Calculated properties

Task: estimate the r2SCAN+rVV10//rev-vdW-DF2 result for NH-precovered Rh(111) (5.7 NH per nm²) with adsorbed Rh(CH<sub>2</sub>CHCH<sub>2</sub>)<sub>3</sub> (surface cell area 1.57 nm²) (remark: the same calculation in rev-vdW-DF2 missed its lab check on clean surfaces; an adsorbed state may be short-lived; it may split as it lands; the slab's lower magnetic state isn't used; it binds differently on the clean surface).
Answer: ΔΔE_ads vs. clean surface (positive = weaker binding) 1.35 eV

Task: estimate the r2SCAN+rVV10//rev-vdW-DF2 result for BH<sub>2</sub> adsorbed on the Ir(211) surface with 1.6 preadsorbed acetylacetonate ligands per nm² (1.82 nm² cell, acac: acetylacetonate) (remark: the same calculation in rev-vdW-DF2 missed its lab check on clean surfaces; the layer rearranges into a lower form than its reference; an adsorbed state may be short-lived; the search may have missed a lower arrangement of the layer; the clean surface's cell may differ in width).
Answer: ΔΔE_ads vs. clean surface (positive = weaker binding) 0.10 eV

Task: estimate the rev-vdW-DF2 result for CH3CHI adsorbed on Ru(0001) precovered with 3.1 Me-amd per nm² (1.59 nm² cell, Me-amd: N,N'-dimethylacetamidinate) (remark: this method missed its lab check on clean surfaces; the clean surface's cell may differ in width).
Answer: ΔΔE_ads vs. clean surface (positive = weaker binding) 0.74 eV

Task: estimate the RPBE//rev-vdW-DF2 result for Mo(PhEt)2 adsorbed on Mo(321) precovered with 7.8 O per nm² (1.67 nm² cell, PhEt: ethylbenzene) (remark: the same calculation in rev-vdW-DF2 missed its lab check on clean surfaces; a pose with a barely broken bond is lower; an adsorbate's ring lies on the surface, and has nearly left its metal; an adsorbed state may be short-lived; it binds differently on the clean surface).
Answer: ΔΔE_ads vs. clean surface (positive = weaker binding) 3.57 eV